Computed values

According to PBEsol, MoIrO₅ in Amm2 (-1.2% biaxial strain in the (001) plane) has a V/N of 13 Å³/atom.